Calculated properties

| formula | space group | system | functional | remark | result |
|---|---|---|---|---|---|
| Cu | #225 | substitutional-interstitial Rh-C pair (Rh on the Cu site), supercell of 108 sites, pair distance 3.09 Å, 3 shared host neighbours, C with 6 neighbouring Cu | DFT-r2SCAN | - | nearest C–Cu separation 1.90 angstrom |
| amorphous InGaZnO4 of low density (5.53 g/cm³) | - | O atom (bonded to 3 In; 3.71 Å from the defect) at an O vacancy (charge +2; the missing O was bonded to 2 In and 1 Zn; nearest metals Zn at 2.8 Å, In at 2.9 Å, Zn at 3.2 Å, In at 3.3 Å and Ga at 3.6 Å) | LAK on r²SCAN geometries | such values missed their lab check; a learned potential made the glass | ¹⁷O QCC (C_Q) 4.02 MHz |
| bixbyite In2O3 | Ia-3 | Al on In's site, S6-symmetric In site, charge +2, no free-carrier scattering, 1e20 defects/cm³ | HSE06 (partly with r²SCAN force constants) + T-matrix and Boltzmann transport | the same calculation in r2SCAN missed its lab check on dopants that give free carriers; the defect's scattering is probably a little low; rough, as an atom is too loosely held to be harmonic | average phonon-defect scattering rate at 0.5 THz 3.9 ns⁻¹; average phonon-defect scattering rate at 1 THz 360 ns⁻¹; average phonon-defect scattering rate at 1.5 THz 49 ns⁻¹; average phonon-defect scattering rate at 2 THz 38 ns⁻¹; average phonon-defect scattering rate at 3 THz 110 ns⁻¹; average phonon-defect scattering rate at 4 THz 110 ns⁻¹ |
| AsB | #216 | pure shear stress on the (111) plane in the [11-2] direction | RPBE | the same calculation in r2SCAN missed its lab check; another distortion may set in much earlier | ideal shear strength (ISS) taken as the first peak in true stress 18.3 GPa |